Simulation summary

- In-Ga-Zn oxide (amorphous, 2:1:2 metal atomic ratio), O atom (bonded to 3 In and 1 Ga at 2.10 to 2.37 Å), undefected host, quenched structure no. 7: r²SCAN with semicore states (remark: such values missed their lab check; a learned potential made the glass) ¹⁷O C_Q -1.73 MHz
- gallium zinc oxide (amorphous, 1 Ga per 5 Zn), O atom (bonded to 2 Ga and 1 Zn; 2.66 Å from the defect) at interstitial H (charge -1; as H on metal; nearest metals Zn at 1.6 Å, Ga at 1.7 Å, Ga at 3.1 Å, Zn at 3.2 Å and Zn at 3.4 Å): r2SCAN meta-GGA (remark: such values missed their lab check; a learned potential made the glass; usually not the lowest form at this charge; the sign means little, as η is near 1) ¹⁷O C_Q 4.76 MHz, EFG tensor asymmetry 0.92
- indium gallium oxide (amorphous, 1 In per 5 Ga), O atom (bonded to 2 In and 1 Ga; 2.51 Å from the defect) at interstitial H (charge +1; as a hydroxyl; nearest metals Ga at 2.3 Å, Ga at 2.5 Å, Ga at 2.6 Å, Ga at 2.7 Å and Ga at 2.9 Å): HSE06 on r²SCAN geometries (remark: such values missed their lab check; a learned potential made the glass) ¹⁷O C_Q 5.35 MHz
- In-Ga-Zn oxide (amorphous, 2:1:3 metal atomic ratio), O atom (bonded to 2 In, 1 Ga and 1 Zn; to 1 In, 1 Ga and 1 Zn without the defect; 2.33 Å from the defect) at an O vacancy with one H 2.2 Å away (charge -1; as H on metal; the missing O was bonded to 1 Ga and 2 Zn; the metals nearest to the vacant site are In at 1.6 Å, In at 1.8 Å, Ga at 2.5 Å, Zn at 2.6 Å and Zn at 3.2 Å): LAK on r²SCAN geometries (remark: such values missed their lab check; a learned potential made the glass; the structure isn't a minimum in HSE06; metals trap two of the electrons, and in HSE06 such forms are almost never as stable as charge +1; includes a lasting rearrangement of the glass) ¹⁷O C_Q 2.05 MHz
- indium gallium oxide (amorphous, 2 In per 1 Ga), O atom (bonded to 2 In and 1 Ga at 1.87 to 2.14 Å) (the lower in coupling of 2 such), undefected host, quenched structure no. 8: r²SCAN with semicore states (remark: such values missed their lab check; a learned potential made the glass) ¹⁷O C_Q 3.37 MHz
- In-Ga-Zn oxide (amorphous, 1:4:1 metal atomic ratio), O atom (bonded to 2 Ga and 1 Zn at 1.83 to 1.97 Å), undefected host, quenched structure no. 5: LAK on r²SCAN geometries (remark: such values missed their lab check; a learned potential made the glass) ¹⁷O C_Q 4.54 MHz
- indium zinc oxide (amorphous, 2 In per 1 Zn), O atom (bonded to 3 In; 3.77 Å from the defect) at an O vacancy (charge 0; the missing O was bonded to 3 In and 1 Zn; nearest metals Zn at 1.8 Å, In at 1.8 Å, In at 2.5 Å, In at 2.7 Å and Zn at 3.8 Å): HSE06 on r²SCAN geometries (remark: such values missed their lab check; a learned potential made the glass; the sign means little, as η is near 1) ¹⁷O C_Q 4.65 MHz
- In-Ga-Zn oxide (amorphous, 1:3:6 metal atomic ratio), O atom (bonded to 1 Ga and 3 Zn; 2.73 Å from the defect) at an O vacancy holding one H (charge +1; as H on metal; the missing O was bonded to 1 Ga and 2 Zn; nearest metals Zn at 1.8 Å, Ga at 1.8 Å, Ga at 2.8 Å, Zn at 2.9 Å and Zn at 3.4 Å): HSE06 on r²SCAN geometries (remark: such values missed their lab check; a learned potential made the glass; the sign means little, as η is near 1) ¹⁷O C_Q 2.28 MHz
- indium zinc oxide (amorphous, 1 In per 5 Zn), O atom (bonded to 4 Zn; 3.52 Å from the defect) at an O vacancy with one H 2.7 Å away (charge -1; as H on metal; the missing O was bonded to 4 Zn; the metals nearest to the vacant site are Zn at 1.6 Å, Zn at 1.7 Å, Zn at 1.7 Å, Zn at 2.8 Å and Zn at 3.1 Å): HSE06 on r²SCAN geometries (remark: such values missed their lab check; a learned potential made the glass; metals trap two of the electrons, and in HSE06 such forms are almost never as stable as charge +1) ¹⁷O C_Q 1.49 MHz
- amorphous Ga2O3 (a-Ga2O3), O atom (bonded to 3 Ga; 1.85 Å from the defect) at an O vacancy (charge +2; the missing O was bonded to 3 Ga; nearest metals Ga at 1.6 Å, Ga at 2.5 Å, Ga at 2.7 Å, Ga at 3.2 Å and Ga at 3.3 Å): r2SCAN meta-GGA (remark: such values missed their lab check; a learned potential made the glass) ¹⁷O C_Q 7.77 MHz, EFG tensor asymmetry 0.38
- In-Ga-Zn oxide (amorphous, 10:1:1 metal atomic ratio), O atom (bonded to 4 In at 2.11 to 2.48 Å), undefected host, quenched structure no. 7: r²SCAN with semicore states (remark: such values missed their lab check; a learned potential made the glass) ¹⁷O C_Q 1.97 MHz
- amorphous In-Ga-Zn oxide (In:Ga:Zn = 1:2:1), O atom (bonded to 1 Ga and 3 Zn; 3.53 Å from the defect) at an O vacancy with one H 2.4 Å away (charge -1; as H on metal; the missing O was bonded to 3 Ga; the metals nearest to the vacant site are Ga at 1.4 Å, Zn at 2.0 Å, Ga at 2.3 Å, Zn at 3.0 Å and Ga at 3.2 Å): r2SCAN meta-GGA (remark: such values missed their lab check; a learned potential made the glass; metals trap two of the electrons, and in HSE06 such forms are almost never as stable as charge +1) ¹⁷O C_Q -2.18 MHz, EFG tensor asymmetry 0.42